DFT results

formula; case; functional; remark; E(heaped or upright) − E(flat-lying) [eV]
Sb4 cluster on Pt(111); non-reacted adsorption configuration; r2SCAN+rVV10; "this method missed its lab check; a larger cell may hold a lower, longer shape; the program warned about an electronic state"; 3.00
Au_4 cluster on 1L-MoSe2; non-reacted adsorption configuration; PBEsol; "the same calculation in r2SCAN+rVV10 missed its lab check; the flat form isn't level"; -0.95
Ru cluster of 4 atoms on β-Si3N4(10-10) carrying 4.5 NH2/nm² and 4.5 NH/nm²; non-reacted adsorption configuration; HSE06+D3(BJ)//r2SCAN+rVV10; "the same calculation in r2SCAN+rVV10 missed its lab check; may include a change of the surface itself; an atom lies within the surface; a lower flat form between the capping groups may have been missed; rests on an intact structure that is metastable against reacting with the surface"; -0.51
Mg_4 on H-terminated Si(100)-(2×1), one H per dimer atom; non-reacted adsorption configuration; HSE06+D3(BJ)//r2SCAN+rVV10; "the same calculation in r2SCAN+rVV10 missed its lab check; rests on an intact structure that is metastable against reacting with the surface; the program warned about an electronic state"; 0.31
Co_2 cluster on α-cristobalite SiO2(101) functionalized with Cl at 4.9 per nm²; non-reacted adsorption configuration; HSE06+D3(BJ)//r2SCAN+rVV10; "the same calculation in r2SCAN+rVV10 missed its lab check; rests on an intact structure that is metastable against reacting with the surface; the flat form may be barely stable, or a saddle"; 0.17
Mn_6 on hydroxylated monoclinic HfO2(-111) (2.3 terminal, 2.3 bridging OH per nm²); non-reacted adsorption configuration; r2SCAN+rVV10; "this method missed its lab check; rests on an intact structure that is metastable against reacting with the surface; the flat form isn't level"; -0.67